According to r²SCAN+rVV10, the etch step (*O)3Si(SH) + HF(g) → (*O)3SiF + H2S(g) (HF replacing SH) on α-cristobalite SiO₂(101) at a single-silanol coverage of 4.9 groups/nm² (1.63 nm² cell) (remark: charges from the smooth valence density) has a Bader charge of the reacting Si atom at the transition state of 3.15 e, a Bader charge of the reacting S atom at the transition state of -0.40 e, a Bader charge of the reacting F atom at the transition state of -0.79 e and a Bader charge of the reacting H atom at the transition state of 0.41 e.
At the DFT (r2SCAN) level, an O atom (bonded to 2 In, 1 Ga and 1 Zn; to 2 In and 1 Ga without the defect; 3.47 Å from the defect) at interstitial H (charge -1; as a hydroxyl; nearest metals Zn at 2.4 Å, Ga at 2.4 Å, Ga at 2.8 Å, Ga at 3.4 Å and Ga at 3.6 Å) in InGaZnO₄ (amorphous, quench rate = 270 K/ps) (remark: not checked against measurements; a learned potential made the glass; metals trap two of the electrons, and in HSE06 such forms are almost never as stable as charge +1; includes a lasting rearrangement of the glass; without the cell's charged background, about 0.2 eV higher per unit of positive charge; with the core hole its sign may differ) shows an initial-state O 1s binding-energy shift (relative to its element's mean in the defect-free film) of 0.26 eV and an initial-state O 1s binding-energy shift (relative to the same atom without the defect) of 0.33 eV.